DFT results

* La2ThPN5 (space group I4/mcm): DFT-r2SCAN average partial charge on lanthanum by Bader partitioning 1.89 e, average partial charge on thorium by Bader partitioning 2.50 e, average partial charge on phosphorus by Bader partitioning 3.50 e, average partial charge on nitrogen by Bader partitioning -1.95 e
* ScMgZrAl (space group F-43m, No. 216): DFT-r2SCAN density of states at the Fermi level 0.58 per eV per atom
* Ba3TaP3O (space group Pnma, No. 62): r2SCAN+SOC r2SCAN band gap with spin-orbit coupling 1.40 eV
* Ca2Rh3Bi (space group R-3m): DFT-r2SCAN calculated energy gap including spin-orbit interaction 0.00 eV
* Ti6TaMo2 (space group C2/m, No. 12): DFT-r2SCAN spectral extent of optical hyperbolicity 0.00 eV, average interband ε₂ between 800 and 2500 nm 46
* Li2ErTmS4 (space group P2/m, No. 10): DFT-HSE06 (remark: 4f levels left out) calculated minimum direct band gap 2.96 eV
* distrontium rhodate (Sr2RhO4) (space group I4_1/acd, No. 142): DFT-r2SCAN transport spin polarisation -100 %
* UOs2Si2 (space group I4/mmm, No. 139): DFT-r2SCAN 6d orbital population per U atom (occupied states) 2.8, occupied U 6d band centre relative to EF -3.33 eV, 5f orbital population per U atom (occupied states) 2.9, occupied U 5f band centre relative to EF -0.93 eV, 5d orbital population per Os atom (occupied states) 7.1, occupied Os 5d band centre relative to EF -2.95 eV
* NaZnPO4 (space group I-4): r2SCAN shifted to the HSE06 gap energy at which direct absorption first reaches 1 per micrometre 6.64 eV, calculated absorption onset relative to the band gap 0.64 eV, energy at which direct absorption first reaches 10 per micrometre 7.43 eV, linear absorption coefficient (direct transitions, 589 nm) 0.00 per μm, maximum theoretical PV efficiency for a 0.5-micrometer-thick absorber (direct absorption only) 0.0 %
* Ni2IrZn8 (space group Cmmm, No. 65): DFT-r2SCAN real relative permittivity (n² − k²) at 633 nm -9.1, absorptive part ε2 of the complex permittivity for 633 nm light 13
* BaSn2S5 (space group Pccn, No. 56): r2SCAN+rVV10 bulk modulus K 40 GPa
* SrZr3N4 (space group R-3m, No. 166): DFT-HSE06 calculated E_gap 0.0 eV